DFT results

When a Fe interstitial defect in c-Si (charge state 0, 2 unpaired spins, defect concentration 1e20 cm⁻³) is calculated with PBEsol (partly with r2SCAN force constants) + T-matrix and Boltzmann transport (remark: the same calculation in r2SCAN missed its lab check; leaves out scattering by the defect's spin or reorientation; from a small supercell, whose images affect the defect strongly), the mean phonon-defect scattering rate at 1 THz (force-constant perturbation only) is 0.0054 ns⁻¹, the mean phonon-defect scattering rate at 1.5 THz (force-constant perturbation only) is 0.031 ns⁻¹, the mean phonon-defect scattering rate at 2 THz (force-constant perturbation only) is 0.13 ns⁻¹, the mean phonon-defect scattering rate at 3 THz (force-constant perturbation only) is 8.8 ns⁻¹, the mean phonon-defect scattering rate at 4 THz (force-constant perturbation only) is 44 ns⁻¹ and the mean phonon-defect scattering rate at 6 THz (force-constant perturbation only) is 58 ns⁻¹.
We ran PBE0-D3(BJ)//ωB97X-D3(BJ) on ion-pair production in the gas phase (e + CF2BrCF2Br → CF2BrCF2⁺ + Br⁻ + e) (parent molecule: 1,2-dibromotetrafluoroethane) (remark: not checked against measurements) and found that its thermochemical onset at 0 K is 8.25 eV.
We ran r2SCAN+rVV10 on the reaction AsH3 → AsH2* + H* on pristine Si0.5Ge0.5(100) with tilted dimers in a p(2×2) arrangement (supercell area of 1.22 nm²) (remark: this method missed its lab check on barriers; a lower path may exist; one random arrangement of the alloy) and found that its Ea from the adsorbed state is 0.31 eV and its ΔE‡ relative to the separated reactants is -0.67 eV.
We ran ωB97M-V/SMD//B3LYP-D4 on the first transition state in the aqueous cleavage of the In-O bond of In(OH)2(H2O)-OGa(OH)2(H2O) (a cluster model of an oxide of In, Ga, Zn or Sn, such as IGZO or ITO) by HF with H3O⁺ (3 further explicit waters, etchant at 1 mol/L, its parts already together, a path on which the metal first binds the new group; at this point: In-F forms) and found that its Wiberg bond order (WBO) of the indium–oxygen bond to the leaving group is 0.34, its intrinsic atomic orbital (IAO) charge on the In center is 1.65 e, its IAO charge on the leaving O is -0.85 e and its WBI(In–F, forming) is 0.17.
We ran r2SCAN + dilute-defect thermodynamics on interstitial Co in cubic CoSi in P2_13, no. 198 (remark: not checked against measurements) and found that its low-T effective defect formation energy, E_f^eff, for the on-stoichiometry crystal is 4.62 eV.
We ran r2SCAN+rVV10 on the reaction HfCl4 → HfCl3* + Cl* at a full inhibitor layer of ethanethiol (bound by EtSH → C2H5S* + ½ H2; 6.3 per nm²) on bare Ru(0001) (1.57 nm² cell) (remark: not checked against measurements; a higher saddle may lie on the way; from a constrained structure, not a true saddle; the inhibitors move aside, over an unknown barrier) and found that its ΔE‡ relative to the separated reactants is 2.59 eV, its Ea from the adsorbed state is 3.01 eV and its ETS(inhibited) − ETS(uninhibited), each at its best site is 5.41 eV.
We ran HSE06 on an As–F defect pair (As_Si–F_i) in α-quartz SiO2 in P3_221, no. 154 (charge +1, spin 1/2, about C1 symmetry, nucleus: As with 4 O at 1.68 to 1.69 Å, part of the defect, 2.35 Å from the atom with the most spin) (remark: the isotropic part lacks core polarization; in a test radical the isotropic part was over 25% off the all-electron value) and found that its ⁷⁵As hyperfine principal component A1 (ordered by increasing magnitude) is -10.4 MHz, its intermediate-magnitude principal value of the ⁷⁵As hyperfine tensor is -10.8 MHz and its ⁷⁵As A-tensor principal value A3 (ordered by increasing magnitude) is -13.5 MHz.
When the gas-phase silylation Rh(hfac)(CO)2 + Si2H6 → Rh(SiH3)(CO)2 + SiH3OC(CF3)(CHC(CF3)(O)) (hfac: hexafluoroacetylacetonate) is calculated with PW6B95-D3(BJ)//ωB97X-D3(BJ) (remark: not checked against measurements), the TS enthalpy at 298 K relative to separated reactants (singlet pathway, step 2 of 2) is 79.2 kJ mol⁻¹.
When tetragonal Pd5TlAs in P4/mmm, no. 123 (after r2SCAN structural relaxation) is calculated with PBEsol, the ballistic conductance per unit area across the (001) plane is 0.259 ×10¹⁵ S/m², the ballistic conductance per unit area across the (100) plane is 0.186 ×10¹⁵ S/m², the ballistic conductance per unit area across the (110) plane is 0.201 ×10¹⁵ S/m², the ballistic conductance per unit area across the (101) plane is 0.209 ×10¹⁵ S/m² and the ballistic conductance per unit area across the (111) plane is 0.208 ×10¹⁵ S/m².
We ran r2SCAN+rVV10 on Ru(EtCp)2 adsorbed on β-Si3N4(0001) with 6.0 F and 6.0 NH per nm² (non-dissociative adsorption, θ = 0.67 nm⁻²) and found that its sum of the net atomic Bader charges over the adsorbate is 0.04 e and its ΔE_vac on adsorption is -0.07 eV.
When the reaction O(surface) + H2S(g) → S(surface) + H2O(g) on InGaZnO4 (amorphous, initially bare) after O → S substitution at 3.4 nm⁻² (cell area 1.16 nm²) is calculated with rev-vdW-DF2//r2SCAN+rVV10 (remark: not checked against measurements; one patch of a glass that a learned potential made), the mean differential reaction energy over the range from zero to this coverage is -1.16 eV and the coverage-averaged reaction energy, 1.7 nm⁻² → this coverage is -1.01 eV.
When Al(C2H5)3Cl* dissociation into Al(C2H5)2Cl* and C2H5* on the Al/Sc-terminated Al3Sc(111) surface is calculated with harmonic transition-state theory on RPBE//rev-vdW-DF2, the log10 of the forward rate coefficient in s⁻¹ at 200 °C is 6.9, the log10 of the forward rate coefficient in s⁻¹ at 300 °C is 7.9, the log10 of the forward rate coefficient in s⁻¹ at 400 °C is 8.6 and the log10 of the reverse rate coefficient in s⁻¹ per surface site at 300 °C, for unit coverages of the reacting species is 4.5.
We ran r2SCAN+rVV10 on Ru adatom on free-standing 1H-MoS2 monolayer with a θ = 21.8° 5-7 tilt GB featuring S-S bonds (at its adsorption site) (remark: the spin state depends on the k-mesh) and found that its Hirshfeld spin moment of Ru is 0.02 μB and its net spin moment is 2 μB.
We ran r2SCAN+rVV10 on c-CeO2(110) (fluorite, Fm-3m, free-standing slab, 8 cation layers) (4 H2O(ads) per side per cell, cell area 42 Å²) (remark: not checked against measurements; sensitive to the arrangement of H; the k-mesh can miss a band edge) and found that its two-surface average ionization energy (IE) is 6.65 eV, its mean of the top- and bottom-surface EAs is 4.47 eV and its calculated band gap (counting any surface states) is 2.2 eV.
We ran RPBE//rev-vdW-DF2 on the reaction Al(Me-amd)Cl* → AlCl* + Me-amd* on Al-terminated θ-CuAl2(001) (Me-amd: N,N'-dimethylacetamidinate) (remark: the saddle has no imaginary mode on a rigid slab) and found that its reaction barrier measured from the adsorbed reactant is 0.26 eV.
We ran r2SCAN ΔSCF on interstitial H next to interstitial H in monoclinic HfO2 in P21/c (charge 0, atom: O with 3 Hf at 2.03 to 2.17 Å, 1.9 Å from the defect) (remark: such values missed their lab check) and found that its O 1s binding energy shift with respect to the corresponding site in the pristine bulk is -0.15 eV, its O 1s XPS chemical shift vs. the mean of all oxygen sites in the defect-free crystal is -0.39 eV, its initial-state O 1s binding-energy shift with respect to the corresponding site in the pristine crystal is -0.08 eV and its final-state contribution to the O 1s core-level shift relative to the same site in the perfect crystal is -0.07 eV.
When an isolated Zr⁰–Pd⁰ atom pair (lowest-energy state found, ratio of the interatomic potential to the unscreened nuclear repulsion) is calculated with scalar-relativistic r2SCAN (remark: not checked against measurements), the screening function Φ(R = 0.3 Å) is 0.123, the screening function Φ(R = 0.35 Å) is 0.0983, the screening function Φ(R = 0.4 Å) is 0.0788, the screening function Φ(R = 0.45 Å) is 0.0624, the screening function Φ(R = 0.5 Å) is 0.0503 and the screening function Φ(R = 0.6 Å) is 0.0343.
We ran CCSD(T)//PBE0-D3(BJ) on the gas-phase reaction S(NEt2)2 → S(NEt2) + NEt2 (remark: not checked against measurements) and found that its ΔH_diss(298 K) of the bond is 196.1 kJ mol⁻¹.
We ran LDA on tetragonal (P42/nmc) HfO2 with Si on 6.25% of the cation sites (clamped to the polar phase's (001) plane at +2% biaxial strain, in its own lowest orientation, one quasi-random Hf30Si2O64 cell) (remark: not checked against measurements; the tetragonal cell is distorted, and is tetragonal only on average) and found that its shortest axis of the pseudocubic unit cell is 4.951 Å, its intermediate pseudo-cubic cell parameter is 5.047 Å and its longest pseudocubic lattice constant is 5.311 Å.
When the reaction AlFI* → AlI* + F* on Al/Rh-terminated RhAl(110) is calculated with RPBE//rev-vdW-DF2 (remark: a pose with a barely broken bond is lower), the reaction barrier measured from the adsorbed reactant is 0.80 eV.
When the reaction MoO2Cl2(g) + 3/2 HCHO(g) → Mo(s) + 3/2 CO2(g) + 2 HCl(g) + 1/2 H2O(g) is calculated with rev-vdW-DF2 (remark: this method missed its lab check, putting depositions too far uphill), the reaction energy (electronic) is -0.03 eV, the ΔG_rxn (200 °C, each gas at 1 bar) is -0.84 eV, the ΔG_rxn (300 °C, each gas at 1 bar) is -1.00 eV and the ΔG_rxn (400 °C, each gas at 1 bar) is -1.16 eV.
We ran harmonic transition-state theory on RPBE//rev-vdW-DF2 on the reaction SiCl2I* → SiCl2* + I* on Si-terminated ZrSi2(021) (axes c < a < b) and found that its log10 of the forward rate coefficient in s⁻¹ at 200 °C is 10.4, its log10 of the forward rate coefficient in s⁻¹ at 300 °C is 10.7, its log10 of the forward rate coefficient in s⁻¹ at 400 °C is 11.0 and its log10 of the reverse rate coefficient in s⁻¹ per surface site at 300 °C, for unit coverages of the reacting species is 2.6.
We ran B2GP-PLYP-D3(BJ)//ωB97X-D3(BJ) on the gas-phase electron-impact dissociative ionization Mo(CO)3(PF3) + e⁻ → PF3⁺ + Mo(CO)3 + 2e⁻ (remark: not checked against measurements) and found that its thermochemical onset at 0 K is 12.81 eV.
We ran G0W0 from r2SCAN + r2SCAN relaxation energies on a substitutional Ru impurity at the Sr site in cubic SrTiO3 in Pm-3m, no. 221 (remark: less sure for a partly filled d or f shell; a charge may not be stable; the host's gap is unsure; not converged with the cell's size; not checked against measurements) and found that its (+4/+3) thermodynamic transition level above the valence band edge is 0.67 eV.
We ran PBE0-D3(BJ)//ωB97X-D3(BJ) on the gas-phase dissociation NbF2Cl3 → NbF2Cl2 + Cl (remark: not checked against measurements) and found that its ΔE_diss(0 K) is 3.21 eV.
When a surface Al atom (bonded to 3 O, and to Cl of the adsorbate; 0.3 Å above the adsorbate-free surface's top heavy atom) beside reacted GeCl4 (split into Cl3Ge (on Al and O) and Cl (on Al)) on bare α-Al2O3(0001) (coverage 0.73 per nm²) is calculated with PBEsol ΔSCF on r2SCAN+rVV10 geometries (remark: its lab check passed, but had no case like this; other products may be lower), the Al 2p3/2 binding energy shift relative to the substrate peak is 0.26 eV.
We ran rev-vdW-DF2 on CH2CNC adsorbed on Rh(111) (remark: this method missed its lab check) and found that its E_f [CH4(g)/NH3(g)/H2(g) reference] is 4.22 eV.
We ran HSE06 on r2SCAN geometries on an H atom (neighbours Zn at 1.80 Å (which has 3 O), Zn at 1.83 Å (4 O); nearest O at 2.32 and 2.42 Å) with the most spin in its sphere at interstitial H (charge 0; as H on metal; nearest metals Zn at 1.8 Å, Zn at 1.8 Å, Ga at 2.5 Å, Zn at 2.9 Å and Zn at 3.0 Å) in amorphous phase of In-Ga-Zn-O with 1:1:2 cation stoichiometry (remark: a learned potential made the glass; the structure isn't a minimum in HSE06; this form is never the stable one in HSE06) and found that its isotropic ¹H HFCC is 897 MHz, its ¹H hyperfine interaction along the principal axis of weakest coupling is 894 MHz, its principal hyperfine parameter Aii of ¹H (second largest in magnitude) is 896 MHz and its largest-magnitude principal value of the ¹H hyperfine tensor is 900 MHz.
When the etch step *IrF + *F → IrF2(g) (the Ir is an adatom, and takes F from the terrace) on Ir(111) bearing 1.0 terrace F per nm² (cell area 1.02 nm²) is calculated with r2SCAN+rVV10 (remark: not checked against measurements; the open-shell product is less sure), the max_(i<j) (Ej − Ei) along the reaction path, including desorption is 4.32 eV.
We ran ωB97M-V/SMD//B3LYP-D4 on the third intermediate in the aqueous cleavage of the Si-N bond of Si(NH2)3-NH2 (a cluster model of silicon nitride) by water (helped by H3PO4) (3 further explicit waters, etchant at 1 mol/L, associative path; at this point: adduct) and found that its Wiberg bond order (WBO) of the silicon–nitrogen bond to the leaving group is 0.45, its intrinsic atomic orbital (IAO) charge on the Si center is 1.74 e, its IAO charge on the leaving N is -0.77 e and its WBI(Si–O, new bond) is 0.68.
When Gd,F-codoped polar orthorhombic HfO2 (Pca2₁) with Gd on 6.25% of cation sites and F on 3.12% of anion sites (zero stress, single Hf30Gd2O62F2 SQS, single domain, axis 1 ∥ long axis, axis 3 ∥ P (fluorite reference)) is calculated with PBEsol (remark: not checked against measurements), the C44 is 86 GPa, the C55 is 85 GPa and the C66 is 123 GPa.
When orthorhombic BaAu in Pnma, no. 62 (r2SCAN-optimized geometry with lattice parameters b < c < a) is calculated with r2SCAN, the average carrier speed at the Fermi level is 4.36 ×10⁵ m/s.